Relaxed structures from a DFT study of P on Si's site next to Sc on Si's site in SiC (P63mc)

They can include metastable forms and reference structures, such as a clean host or a free molecule. Learned potentials proposed many of the starting structures, and made any amorphous part.

A periodic cell (C200PScSi198, charge +1, net moment 1 μB), relaxed in DD-r2SCAN (15.1% exact exchange):
400
Lattice="15.3472 0 0 -7.6736 13.291 0 0 0 20.0951" pbc="T T T"
Si 0 0 -0.001
Si 3.069 0 -0.001
Si 6.139 0.001 -0.001
Si 9.208 0 -0.001
Si 12.278 0 0
Si 10.743 2.658 -0.002
Si 9.208 5.315 -0.002
Si -4.604 7.976 -0.002
Si 1.534 7.975 -0.002
Si 7.673 7.976 -0.001
Si -6.139 10.633 -0.002
Si -3.07 10.633 -0.001
Si 0 10.634 -0.001
Si 3.069 10.634 -0.001
Si 6.139 10.633 0
C 0.001 -0.001 1.886
C 3.068 -0.001 1.886
C 6.139 0.001 1.883
C 9.208 0 1.884
C 12.278 0 1.884
C -1.535 2.658 1.882
C 1.534 2.659 1.881
C 4.604 2.658 1.882
C 7.673 2.658 1.883
C 10.743 2.658 1.883
C -3.069 5.315 1.881
C 0 5.316 1.882
C 3.068 5.316 1.883
C 6.138 5.315 1.881
C 9.208 5.315 1.882
C -4.604 7.976 1.885
C -1.534 7.975 1.881
C 1.534 7.975 1.883
C 4.602 7.974 1.881
C 7.673 7.976 1.885
C -6.139 10.632 1.885
C -3.07 10.633 1.885
C 0 10.634 1.884
C 3.068 10.633 1.883
C 6.14 10.633 1.887
Si 0 1.773 2.507
Si 3.069 1.775 2.505
Si 6.138 1.772 2.509
Si 9.208 1.772 2.51
Si 12.278 1.772 2.51
Si -1.534 4.43 2.508
Si 1.534 4.431 2.509
Si 4.603 4.43 2.508
Si 7.673 4.43 2.508
Si 10.743 4.429 2.508
Si -3.067 7.087 2.504
Si 0 7.088 2.509
Si 3.068 7.089 2.509
Si 6.135 7.087 2.504
Si 9.208 7.086 2.505
Si -4.606 9.748 2.511
Si -1.534 9.746 2.508
Si 1.534 9.747 2.51
Si 4.602 9.746 2.508
Si 7.675 9.748 2.513
Si -6.14 12.401 2.513
Si -3.068 12.405 2.508
Si 0 12.406 2.511
Si 3.069 12.405 2.511
Si 6.138 12.406 2.511
C 0.001 1.774 4.398
C 3.068 1.776 4.396
C 6.138 1.773 4.403
C 9.208 1.772 4.402
C 12.278 1.772 4.402
C -1.533 4.429 4.398
C 1.534 4.43 4.402
C 4.601 4.429 4.4
C 7.672 4.43 4.4
C 10.744 4.43 4.4
C -3.063 7.085 4.393
C 0 7.088 4.401
C 3.067 7.088 4.4
C 6.131 7.085 4.393
C 9.208 7.086 4.396
C -4.605 9.748 4.411
C -1.534 9.746 4.4
C 1.534 9.747 4.4
C 4.601 9.745 4.397
C 7.677 9.748 4.412
C -6.138 12.4 4.414
C -3.068 12.406 4.4
C -0.001 12.406 4.405
C 3.07 12.405 4.403
C 6.14 12.406 4.403
Si -0.001 0.006 5.016
Si 3.072 0.007 5.004
Si 6.139 0.002 5.021
Si 9.209 0.001 5.022
Si 12.278 0.001 5.023
Si -1.535 2.659 5.018
Si 1.534 2.66 5.018
Si 4.603 2.659 5.017
Si 7.674 2.658 5.019
Si 10.744 2.657 5.02
Si -3.067 5.313 5.015
Si -0.001 5.317 5.02
Si 3.067 5.317 5.019
Si 6.135 5.314 5.015
Si 9.208 5.313 5.016
Si -4.596 7.966 5
Si -1.533 7.974 5.018
Si 1.534 7.975 5.02
Si 4.6 7.974 5.017
Si 7.664 7.966 5
Si -6.137 10.63 5.042
Si -3.064 10.633 5.015
Si 0.001 10.633 5.02
Si 3.068 10.633 5.02
Si 6.131 10.631 5.015
C 0.005 0.013 6.899
C 3.073 0.017 6.883
C 6.135 0.003 6.915
C 9.208 0.001 6.909
C 12.28 0.001 6.91
C -1.533 2.661 6.903
C 1.536 2.658 6.911
C 4.602 2.66 6.909
C 7.673 2.659 6.906
C 10.744 2.658 6.906
C -3.064 5.312 6.901
C 0 5.317 6.907
C 3.067 5.318 6.906
C 6.132 5.311 6.902
C 9.208 5.313 6.905
C -4.586 7.957 6.881
C -1.535 7.975 6.907
C 1.533 7.975 6.906
C 4.6 7.973 6.905
C 7.653 7.957 6.882
C -3.06 10.634 6.902
C 0.002 10.633 6.905
C 3.065 10.632 6.904
C 6.126 10.627 6.893
C -6.133 10.629 6.988
Si 1.544 0.886 7.518
Si 4.601 0.894 7.523
Si 7.675 0.889 7.534
Si 10.744 0.887 7.535
Si 13.812 0.894 7.537
Si -0.001 3.545 7.533
Si 6.139 3.543 7.531
Si 9.21 3.54 7.533
Si 12.28 3.542 7.532
Si 3.069 3.551 7.534
Si -1.534 6.202 7.533
Si 1.533 6.205 7.534
Si 4.6 6.203 7.533
Si 7.665 6.187 7.523
Si 10.75 6.187 7.523
Si 9.207 8.793 7.462
Si -3.068 8.863 7.524
Si 0.001 8.862 7.534
Si 3.065 8.862 7.534
Si 6.131 8.86 7.526
Si -1.523 11.519 7.536
Si 1.535 11.519 7.535
Si 4.594 11.518 7.537
Si 7.622 11.544 7.536
Si -4.557 11.562 7.524
C 9.203 8.482 9.312
C 1.597 0.86 9.443
C 4.573 0.905 9.45
C 7.666 0.891 9.425
C 10.742 0.889 9.425
C 13.813 0.919 9.427
C 0.007 3.539 9.425
C 6.136 3.536 9.423
C 9.208 3.537 9.424
C 12.278 3.545 9.424
C 3.07 3.555 9.427
C -1.534 6.207 9.426
C 1.532 6.206 9.425
C 4.6 6.204 9.425
C 7.656 6.159 9.418
C 10.757 6.164 9.418
C -3.086 8.885 9.422
C -0.002 8.864 9.425
C 3.063 8.862 9.425
C 6.135 8.864 9.422
C -1.499 11.523 9.428
C 1.533 11.523 9.425
C 4.567 11.519 9.427
C 7.501 11.618 9.368
C -4.426 11.704 9.387
Sc 9.209 10.55 9.897
P 3.105 0.027 10.039
Si 9.208 0.001 10.048
Si 12.278 0.003 10.046
Si 10.745 2.657 10.049
Si 0.004 5.319 10.049
Si 1.532 7.976 10.049
Si 4.592 7.977 10.05
Si 6.1 10.651 10.05
Si 15.325 0.006 10.055
Si -1.537 2.67 10.053
Si 1.546 2.673 10.056
Si 4.601 2.689 10.06
Si 7.674 2.658 10.05
Si -3.052 5.301 10.054
Si 3.064 5.327 10.05
Si 6.117 5.301 10.054
Si 9.207 5.3 10.05
Si -4.548 7.913 10.075
Si 7.604 7.91 10.073
Si -1.531 7.982 10.05
Si 0.017 10.634 10.052
Si 3.055 10.635 10.051
Si -3.026 10.666 10.059
Si -1.523 13.288 10.056
C 0 0.004 11.931
C 3.076 0.007 11.862
C 6.142 0.004 11.931
C 9.209 0.002 11.93
C 12.279 0.002 11.93
C -1.534 2.662 11.934
C 1.534 2.661 11.931
C 4.605 2.666 11.935
C 7.674 2.66 11.931
C 10.744 2.66 11.931
C -3.066 5.316 11.934
C -0.001 5.318 11.932
C 3.068 5.32 11.933
C 6.135 5.316 11.934
C 9.208 5.316 11.93
C -4.6 7.971 11.94
C -1.536 7.977 11.932
C 1.533 7.977 11.932
C 4.601 7.976 11.933
C 7.667 7.97 11.939
C -3.066 10.635 11.934
C 0.002 10.634 11.934
C 3.065 10.633 11.934
C 6.133 10.633 11.934
C 9.208 10.622 12.037
Si -0.003 1.774 12.564
Si 3.07 1.789 12.554
Si 6.142 1.777 12.564
Si 9.21 1.773 12.562
Si 12.278 1.773 12.562
Si -1.533 4.431 12.567
Si 1.533 4.437 12.564
Si 4.601 4.438 12.57
Si 7.672 4.431 12.564
Si 10.745 4.429 12.563
Si -3.063 7.085 12.572
Si 0.001 7.09 12.563
Si 3.066 7.092 12.564
Si 6.129 7.087 12.572
Si 9.206 7.085 12.567
Si -1.53 9.748 12.567
Si 1.535 9.748 12.567
Si 4.601 9.749 12.565
Si -4.61 9.752 12.579
Si 7.673 9.753 12.577
Si -6.151 12.385 12.553
Si -3.056 12.401 12.555
Si 0.006 12.405 12.564
Si 3.07 12.406 12.561
Si 6.136 12.404 12.563
C -0.001 1.775 14.45
C 3.07 1.768 14.438
C 6.139 1.774 14.449
C 9.208 1.773 14.45
C -6.132 12.421 14.447
C -3.076 12.41 14.44
C 12.278 1.773 14.45
C -1.534 4.431 14.453
C 1.535 4.431 14.451
C 4.602 4.431 14.454
C 7.673 4.432 14.451
C 10.743 4.431 14.451
C -3.067 7.087 14.455
C -0.001 7.09 14.451
C 3.068 7.09 14.452
C 6.135 7.087 14.455
C 9.208 7.09 14.453
C -4.592 9.739 14.466
C -1.533 9.748 14.452
C 1.534 9.748 14.453
C 4.601 9.747 14.453
C 7.662 9.741 14.466
C -0.001 12.407 14.45
C 3.07 12.406 14.45
C 6.141 12.405 14.452
Si 0.002 0.004 15.072
Si 3.068 0.003 15.075
Si 6.138 0.002 15.07
Si 9.209 0.001 15.073
Si 12.279 0 15.073
Si -1.536 2.659 15.074
Si 1.533 2.659 15.07
Si 4.605 2.659 15.071
Si 7.675 2.66 15.073
Si 10.743 2.659 15.073
Si -3.069 5.315 15.076
Si -0.001 5.318 15.074
Si 3.068 5.319 15.075
Si 6.138 5.317 15.076
Si 9.208 5.317 15.074
Si -4.602 7.973 15.08
Si -1.534 7.976 15.076
Si 1.534 7.976 15.074
Si 4.601 7.976 15.076
Si 7.67 7.974 15.08
Si -6.138 10.633 15.062
Si -3.068 10.632 15.076
Si 0.001 10.634 15.075
Si 3.069 10.634 15.074
Si 6.135 10.632 15.079
C 0 0 16.955
C 3.071 0.002 16.955
C 6.138 0 16.953
C 9.208 0.001 16.955
C 12.278 0 16.956
C -1.535 2.658 16.956
C 1.536 2.658 16.952
C 4.603 2.658 16.953
C 7.673 2.658 16.955
C 10.743 2.658 16.955
C -3.07 5.316 16.957
C 0 5.317 16.956
C 3.069 5.317 16.956
C 6.138 5.316 16.957
C 9.208 5.316 16.957
C -4.604 7.973 16.96
C -1.535 7.976 16.957
C 1.534 7.975 16.956
C 4.603 7.975 16.958
C 7.673 7.973 16.961
C -6.139 10.635 16.951
C -3.068 10.637 16.957
C 0 10.634 16.957
C 3.069 10.634 16.957
C 6.137 10.634 16.96
Si 1.534 0.886 17.584
Si 4.604 0.886 17.584
Si 7.674 0.886 17.583
Si 10.743 0.886 17.584
Si 13.813 0.886 17.584
Si 0 3.544 17.582
Si 3.069 3.545 17.583
Si 6.138 3.544 17.583
Si 9.208 3.544 17.584
Si 12.278 3.544 17.584
Si -1.535 6.203 17.585
Si 1.534 6.204 17.585
Si 4.603 6.203 17.585
Si 7.674 6.202 17.587
Si 10.743 6.202 17.587
Si -3.07 8.862 17.585
Si 0 8.862 17.585
Si 3.069 8.862 17.585
Si 6.138 8.862 17.586
Si 9.208 8.863 17.584
Si -4.605 11.519 17.583
Si -1.534 11.52 17.586
Si 1.535 11.52 17.585
Si 4.603 11.52 17.587
Si 7.674 11.519 17.583
C 1.535 0.886 19.473
C 4.604 0.886 19.474
C 7.673 0.886 19.473
C 10.743 0.886 19.474
C 13.813 0.885 19.475
C 0 3.544 19.472
C 3.069 3.544 19.472
C 6.138 3.544 19.472
C 9.208 3.544 19.473
C 12.278 3.544 19.473
C -1.535 6.203 19.473
C 1.534 6.203 19.474
C 4.604 6.202 19.474
C 7.673 6.202 19.476
C 10.743 6.202 19.476
C -3.069 8.862 19.474
C 0 8.862 19.474
C 3.068 8.862 19.474
C 6.138 8.861 19.476
C 9.208 8.862 19.474
C -4.605 11.519 19.474
C -1.535 11.52 19.475
C 1.534 11.52 19.474
C 4.604 11.519 19.476
C 7.674 11.519 19.475
Si -1.535 2.658 20.092
Si 1.534 2.659 20.092
Si 4.604 2.658 20.092
Si 7.673 2.658 20.093
Si -3.069 5.316 20.092
Si 0 5.317 20.093
Si 3.069 5.317 20.093
Si 6.138 5.316 20.092
Si -1.534 7.975 20.092
Si 4.603 7.975 20.092

A periodic cell (C200PScSi198), relaxed in DD-r2SCAN (15.1% exact exchange):
400
Lattice="15.3472 0 0 -7.6736 13.291 0 0 0 20.0951" pbc="T T T"
Si 3.069 0.001 -0.001
Si 6.138 0.001 0
Si 1.535 2.658 -0.001
Si 4.604 2.659 0
Si 7.672 2.658 0
Si 10.743 2.659 -0.001
Si -3.069 5.317 -0.001
Si 0 5.317 0
Si 3.07 5.316 0.001
Si 6.138 5.316 0
Si 9.209 5.317 0
Si -4.604 7.975 -0.002
Si -1.535 7.975 -0.001
Si 1.534 7.975 -0.001
Si 4.604 7.975 -0.002
Si 7.674 7.975 -0.002
Si -3.07 10.632 -0.001
Si -0.001 10.632 -0.001
Si 3.069 10.633 -0.002
C 3.069 0.001 1.885
C 6.138 0.001 1.885
C 9.208 -0.001 1.881
C 12.277 0 1.882
C 15.346 0 1.88
C -1.535 2.658 1.881
C 1.535 2.658 1.885
C 4.604 2.658 1.884
C 7.672 2.658 1.885
C 10.744 2.659 1.882
C -3.07 5.317 1.883
C -0.001 5.317 1.884
C 3.07 5.316 1.886
C 6.138 5.316 1.885
C 9.209 5.317 1.883
C -4.604 7.975 1.883
C -1.535 7.975 1.884
C 1.534 7.975 1.882
C 4.604 7.976 1.88
C 7.674 7.976 1.882
C -6.139 10.632 1.881
C -3.07 10.632 1.883
C -0.001 10.633 1.883
C 3.069 10.633 1.882
C 6.138 10.634 1.882
Si -0.001 1.771 2.508
Si 3.072 1.774 2.514
Si 6.136 1.774 2.516
Si 9.21 1.771 2.508
Si 12.277 1.772 2.51
Si -1.535 4.43 2.512
Si 1.534 4.431 2.512
Si 4.604 4.427 2.517
Si 7.674 4.431 2.511
Si 10.743 4.431 2.512
Si -3.07 7.088 2.512
Si 0 7.089 2.512
Si 3.069 7.091 2.509
Si 6.138 7.091 2.508
Si 9.208 7.089 2.511
Si -4.605 9.747 2.511
Si -1.535 9.747 2.512
Si 1.534 9.747 2.511
Si 4.603 9.748 2.51
Si 7.673 9.747 2.51
Si -6.142 12.404 2.506
Si -3.069 12.404 2.509
Si 0.001 12.405 2.51
Si 3.069 12.405 2.51
Si 6.138 12.405 2.51
C -0.003 1.769 4.396
C 3.072 1.773 4.408
C 6.137 1.773 4.41
C 9.212 1.77 4.394
C 12.278 1.772 4.399
C -1.535 4.43 4.402
C 1.534 4.429 4.402
C 4.604 4.426 4.411
C 7.674 4.431 4.398
C 10.743 4.43 4.402
C -3.07 7.089 4.403
C 0 7.088 4.403
C 3.069 7.093 4.395
C 6.138 7.094 4.394
C 9.208 7.089 4.402
C -4.605 9.747 4.403
C -1.536 9.747 4.405
C 1.534 9.748 4.4
C 4.603 9.749 4.4
C 7.673 9.748 4.4
C -6.144 12.403 4.394
C -3.07 12.403 4.399
C 0.001 12.404 4.399
C 3.069 12.405 4.401
C 6.138 12.405 4.402
Si 9.209 0.001 5.021
Si 12.277 0.001 5.021
Si 15.345 0 5.019
Si 1.529 2.655 5.017
Si 7.681 2.657 5.015
Si 10.744 2.657 5.02
Si 13.811 2.657 5.02
Si -3.07 5.315 5.023
Si 0 5.315 5.025
Si 3.069 5.323 5.017
Si 6.14 5.324 5.016
Si 9.207 5.316 5.024
Si -1.535 7.974 5.024
Si 1.535 7.976 5.021
Si 4.604 7.977 5.02
Si 7.672 7.976 5.02
Si 10.742 7.973 5.022
Si -3.071 10.633 5.023
Si 0.001 10.633 5.021
Si 3.069 10.634 5.022
Si 6.137 10.633 5.021
Si 9.206 10.632 5.019
Si -4.61 13.287 5.004
Si -1.532 13.289 5.018
Si 4.606 2.657 5.053
C 9.207 0 6.907
C 12.278 0 6.907
C 1.523 2.648 6.895
C 7.69 2.653 6.887
C 10.747 2.657 6.903
C 13.81 2.656 6.903
C -3.069 5.316 6.907
C 0.001 5.314 6.91
C 3.067 5.332 6.889
C 6.142 5.335 6.887
C 9.209 5.317 6.909
C -4.605 7.975 6.907
C -1.536 7.975 6.909
C 1.534 7.979 6.904
C 4.603 7.979 6.904
C 7.674 7.981 6.903
C -3.074 10.634 6.916
C 0.001 10.631 6.904
C 3.068 10.635 6.906
C 6.137 10.634 6.906
C 9.205 10.632 6.908
C -7.673 13.29 6.911
C -4.618 13.277 6.88
C -1.531 13.282 6.899
C 4.605 2.653 6.972
Si 4.59 0.832 7.52
Si 1.542 0.88 7.515
Si 7.67 0.89 7.529
Si 10.742 0.888 7.534
Si 13.811 0.887 7.533
Si -0.006 3.539 7.537
Si 9.216 3.543 7.537
Si 12.278 3.542 7.535
Si 3.028 3.573 7.533
Si 6.189 3.575 7.531
Si -1.535 6.201 7.536
Si 1.534 6.21 7.538
Si 4.605 6.205 7.53
Si 7.676 6.211 7.537
Si 10.743 6.201 7.536
Si -3.071 8.858 7.535
Si 0.001 8.861 7.535
Si 3.069 8.863 7.535
Si 6.138 8.862 7.534
Si 9.207 8.86 7.533
Si -4.613 11.519 7.523
Si -1.529 11.512 7.538
Si 1.534 11.52 7.535
Si 4.602 11.52 7.534
Si 7.668 11.516 7.534
C 6.35 3.672 9.346
C 4.54 0.613 9.371
C 1.593 0.847 9.44
C 7.65 0.892 9.422
C 10.743 0.885 9.426
C 13.823 0.884 9.425
C -0.033 3.527 9.427
C 9.255 3.544 9.427
C 12.282 3.543 9.425
C 2.877 3.664 9.352
C -1.537 6.203 9.426
C 1.515 6.241 9.427
C 4.605 6.206 9.421
C 7.7 6.248 9.427
C 10.749 6.206 9.426
C -3.077 8.864 9.425
C -0.002 8.862 9.425
C 3.068 8.867 9.426
C 6.139 8.866 9.426
C 9.216 8.871 9.424
C -1.516 11.483 9.428
C 1.534 11.521 9.426
C 4.602 11.52 9.425
C 7.666 11.515 9.427
C -4.638 11.532 9.45
Sc 4.618 2.667 9.948
Si 9.2 0.003 10.046
Si 1.519 2.684 10.047
Si 7.709 2.684 10.039
Si 10.76 2.659 10.05
Si -3.068 5.315 10.046
Si 0 5.317 10.044
Si 3.041 5.344 10.039
Si 6.174 5.346 10.037
Si 9.215 5.321 10.044
Si -4.605 7.973 10.048
Si -1.534 7.975 10.046
Si 1.528 7.989 10.049
Si 4.603 7.975 10.045
Si 7.681 7.993 10.049
Si 3.068 10.635 10.047
Si 6.129 10.631 10.048
P -4.601 13.243 10.032
Si -1.535 13.241 10.05
Si 4.604 13.289 10.047
Si 13.8 2.657 10.051
Si -3.058 10.625 10.053
Si 0.01 10.619 10.05
Si 9.181 10.618 10.059
Si 7.67 13.277 10.054
C -0.001 0 11.931
C 9.206 0.002 11.93
C 12.278 0.001 11.931
C 1.533 2.657 11.93
C 7.678 2.66 11.931
C 10.747 2.657 11.934
C 13.81 2.656 11.934
C -3.069 5.316 11.931
C 0 5.315 11.93
C 3.069 5.321 11.931
C 6.142 5.322 11.93
C 9.21 5.318 11.931
C -4.605 7.974 11.931
C -1.535 7.974 11.93
C 1.534 7.979 11.934
C 4.604 7.977 11.931
C 7.674 7.98 11.934
C -3.07 10.629 11.931
C 0.002 10.631 11.934
C 3.069 10.635 11.932
C 6.137 10.634 11.933
C 9.203 10.628 11.935
C -4.605 13.282 11.861
C -1.534 13.29 11.932
C 4.608 2.661 12.085
Si -0.001 1.776 12.561
Si 3.079 1.792 12.565
Si 6.138 1.781 12.579
Si 9.208 1.776 12.561
Si 12.277 1.772 12.565
Si -1.534 4.43 12.56
Si 1.539 4.434 12.56
Si 4.606 4.43 12.578
Si 7.672 4.431 12.559
Si 10.743 4.43 12.56
Si -3.069 7.087 12.559
Si 0.002 7.088 12.559
Si 3.069 7.089 12.561
Si 6.139 7.088 12.56
Si 9.206 7.087 12.56
Si -4.606 9.742 12.561
Si -1.53 9.743 12.561
Si 1.536 9.747 12.564
Si 4.601 9.746 12.561
Si 7.666 9.744 12.567
Si -6.15 12.396 12.551
Si -3.056 12.398 12.552
Si 0.002 12.404 12.562
Si 3.067 12.406 12.559
Si 6.134 12.404 12.562
C -0.003 1.772 14.449
C -3.069 7.088 14.449
C 0 7.088 14.45
C -4.605 9.746 14.449
C -1.535 9.747 14.45
C -6.134 12.406 14.438
C -3.076 12.409 14.44
C 3.069 12.406 14.45
C 6.139 12.405 14.45
C 3.054 1.755 14.457
C 6.156 1.764 14.471
C 9.211 1.772 14.452
C 12.278 1.772 14.453
C -1.534 4.43 14.45
C 1.537 4.429 14.452
C 4.604 4.448 14.471
C 7.672 4.431 14.453
C 10.743 4.431 14.451
C 3.068 7.092 14.452
C 6.14 7.092 14.452
C 9.208 7.089 14.45
C 1.535 9.748 14.453
C 4.603 9.748 14.451
C 7.673 9.748 14.453
C 0.001 12.403 14.451
Si 0 0.002 15.068
Si 3.066 -0.001 15.077
Si 6.142 0.001 15.075
Si 9.209 0.001 15.071
Si 12.277 0.001 15.072
Si -1.536 2.659 15.072
Si 1.532 2.655 15.074
Si 4.606 2.658 15.057
Si 7.678 2.658 15.079
Si 10.743 2.659 15.072
Si -3.07 5.316 15.071
Si 0.002 5.315 15.071
Si 3.07 5.321 15.078
Si 6.139 5.321 15.078
Si 9.207 5.316 15.072
Si -1.535 7.974 15.071
Si 1.535 7.975 15.072
Si 4.604 7.975 15.072
Si 7.673 7.974 15.072
Si 10.743 7.973 15.071
Si -6.139 10.632 15.069
Si -3.071 10.633 15.068
Si 0.001 10.633 15.072
Si 3.069 10.634 15.072
Si 6.137 10.633 15.073
C 0.002 -0.001 16.952
C 9.208 0 16.956
C 12.278 0 16.955
C -1.534 2.659 16.955
C 1.534 2.659 16.957
C 4.603 2.657 16.951
C 7.676 2.66 16.961
C 10.743 2.659 16.956
C -3.069 5.317 16.955
C 0 5.317 16.956
C 3.067 5.318 16.961
C 6.141 5.319 16.962
C 9.209 5.317 16.957
C -4.604 7.975 16.954
C -1.535 7.975 16.955
C 1.534 7.975 16.956
C 4.604 7.975 16.956
C 7.674 7.975 16.956
C -6.138 10.634 16.952
C -3.07 10.634 16.953
C -0.001 10.633 16.956
C 3.069 10.633 16.956
C 6.138 10.633 16.955
C -4.604 13.288 16.958
C -1.536 13.287 16.958
Si 1.535 0.887 17.584
Si 4.604 0.888 17.583
Si 7.673 0.886 17.584
Si 10.743 0.887 17.583
Si 13.813 0.886 17.581
Si 0 3.545 17.585
Si 3.07 3.544 17.583
Si 6.138 3.544 17.583
Si 9.209 3.545 17.587
Si 12.278 3.545 17.583
Si -1.535 6.202 17.583
Si 1.534 6.203 17.587
Si 4.604 6.203 17.586
Si 7.674 6.203 17.587
Si 10.743 6.203 17.583
Si -3.069 8.861 17.582
Si 0 8.861 17.584
Si 3.069 8.861 17.583
Si 6.139 8.861 17.583
Si 9.208 8.861 17.582
Si -4.604 11.518 17.585
Si -1.535 11.518 17.585
Si 1.534 11.519 17.583
Si 4.603 11.519 17.584
Si 7.673 11.519 17.582
C 1.534 0.886 19.473
C 4.604 0.886 19.474
C 7.673 0.886 19.474
C 10.743 0.886 19.473
C 13.812 0.886 19.471
C 0 3.545 19.475
C 3.07 3.544 19.474
C 6.138 3.544 19.474
C 9.209 3.545 19.476
C 12.278 3.545 19.473
C -1.535 6.203 19.474
C 1.534 6.203 19.476
C 4.604 6.203 19.475
C 7.674 6.203 19.476
C 10.743 6.203 19.474
C -3.07 8.861 19.472
C -0.001 8.861 19.474
C 3.069 8.861 19.473
C 6.139 8.861 19.473
C 9.209 8.861 19.472
C -4.604 11.518 19.474
C -1.536 11.518 19.475
C 1.534 11.519 19.473
C 4.604 11.519 19.473
C 7.674 11.519 19.472
Si -0.001 0 20.092
Si 9.208 0 20.093
Si 12.277 0 20.093
Si -1.535 2.659 20.093
Si -6.139 10.632 20.093
Si 6.139 10.633 20.093
